At the RPBE//rev-vdW-DF2 level, the elementary step CH<sub>3</sub>CH<sub>2</sub>NHCH<sub>3</sub>* + * → CH<sub>3</sub>CHNHCH<sub>3</sub>* + H* on Ir(111) (remark: not checked against measurements) shows a reaction energy relative to isolated adsorbed species, without coadsorbate interactions of -0.20 eV.
According to optB88-vdW//rev-vdW-DF2, the reaction Ru(dmbd)* + O* → Ru(CH3C(CH)C(CH2)CH3)* + OH* on Ru(10-11) (dmbd: 2,3-dimethylbutadiene) (remark: this method puts whole depositions too far uphill) has a reaction energy relative to isolated adsorbed species, without coadsorbate interactions of 0.34 eV.
According to HSE06-D3(BJ)//r²SCAN+rVV10, the reaction N-H* + HfCl4 → N-HfCl3* + HCl at a full inhibitor layer of trichloro(propyl)silane (bound by Si(nPr)Cl3 + H* → SiC3H7Cl2* + HCl; 2.6 per nm²) on amorphous Si<sub>3</sub>N<sub>4</sub>, surface groups: 4.3 NH<sub>2</sub>/nm² + 4.3 NH/nm² (1.16 nm² supercell) (remark: not checked against measurements; its edge-sharing tetrahedra may be unusually reactive; one patch of a glass that a learned potential made; the slab has a lower form) has an energy of the adsorbed products relative to the separated reactants of 0.26 eV and a reaction energy from the separated reactants to the separated products of 0.52 eV.
According to RPBE//rev-vdW-DF2, the reaction MoCl2* → MoCl* + Cl* on Mo(110) (remark: this method puts whole depositions too far uphill) has a reaction energy relative to isolated adsorbed species, without coadsorbate interactions of 0.11 eV.
According to rev-vdW-DF2//r²SCAN+rVV10, the reaction O-H* + Ru(EtCp)(NC4H4) → O-Ru(EtCp)* + pyrrole (Ru(EtCp)(NC4H4) = (ethylcyclopentadienyl)(pyrrolyl)ruthenium) on hydroxylated monoclinic ZrO2(-111), with 4.5 bridging OH per nm² (1.33 nm² cell) (remark: not checked against measurements) has an energy of the adsorbed products relative to the separated reactants of -0.85 eV, a reaction energy from the separated reactants to the separated products of 0.12 eV, a reaction energy from the separated reactants to the separated products, with the surface annealed of 0.01 eV and a gaseous product desorption energy of 0.97 eV.
At the ωB97M-V//r²SCAN+rVV10 level, the reaction O-H* + AsH3 → O-AsH2* + H2 on methylated amorphous SiO2 (a model of SiOCH), with 2.8 Si-CH3 and 1.4 OH per nm² (1.45 nm² cell) (remark: not checked against measurements; one patch of a glass that a learned potential made; the slab may have a lower form) shows an energy of the adsorbed products relative to the separated reactants of 0.22 eV, a reaction energy from the separated reactants to the separated products of 0.29 eV and a gaseous product desorption energy of 0.06 eV.
According to r²SCAN+rVV10//rev-vdW-DF2, F atom transfer from adsorbed AlH<sub>3</sub>F to the Al-terminated Al<sub>3</sub>Ti(110) surface, leaving AlH<sub>3</sub>* (remark: this method puts whole depositions too far uphill) has a reaction energy relative to isolated adsorbed species, without coadsorbate interactions of 0.28 eV.
At the r²SCAN+rVV10 level, the reaction Ru(tmm)(CO)3 → Ru(tmm)(CO)2* + CO (Ru(tmm)(CO)3 = tricarbonyl(trimethylenemethane)ruthenium) on Cu<sub>2</sub>O(100) surface bearing 5.6 bridging OH groups per nm², representing the native oxide of copper (1.43 nm² supercell) (remark: not checked against measurements) shows an energy of the adsorbed products relative to the separated reactants of -0.10 eV, a reaction energy from the separated reactants to the separated products of 0.53 eV and a gaseous product desorption energy of 0.63 eV.
At the r²SCAN+rVV10//rev-vdW-DF2 level, the reaction TiCp(NH)Cl3* → TiCpCl3* + NH* on N/Ti-terminated TiN(100) (remark: this method puts whole depositions too far uphill) shows a reaction energy relative to isolated adsorbed species, without coadsorbate interactions of 1.55 eV.
At the optB88-vdW//r²SCAN+rVV10 level, the reaction Hf(NMe2)4 → HfC8H24N4(H)* (in which the surface's O-H bond parts, with what it took from the surface in brackets; Hf(NMe2)4 = tetrakis(dimethylamido)hafnium) at a full inhibitor layer of butylphosphonic acid (bound by BuPO3H2 + OH* → PC4H10O3* + H2O; 3.3 per nm²) on a-HfO<sub>2</sub> with an OH site density of 6.7 sites/nm² (1.19 nm² supercell) (remark: not checked against measurements; a product has no bond to the surface, and might desorb; one patch of a glass that a learned potential made) shows an energy of the adsorbed products relative to the separated reactants of -0.11 eV.
At the rev-vdW-DF2 level, the reaction CH* → C* + H* on Si-terminated hexagonal MoSi2(10-11) (remark: not checked against measurements) shows a reaction energy relative to isolated adsorbed species, without coadsorbate interactions of 0.16 eV.
At the HSE06-D3(BJ)//r²SCAN+rVV10 level, the reaction AsH3(g) → AsH2* + H* (dissociative adsorption) at neighbouring atoms of two dimers in one row (bare Si and bare Si) on clean Si(001)-2×1 (2.36 nm² cell) (remark: not checked against measurements; a state with two lone dangling bonds may have a lower, spin-polarized form) shows a reaction energy relative to the separated reactants of -2.42 eV.